compound; symmetry; method; mixing enthalpy with respect to Cm Ga2Al3Sb5 and Cm Ga2Al3P5 [meV atom⁻¹]
ordered Ga0.4Al0.6Sb0.2P0.8; Cm, #8; HSE06; 24.43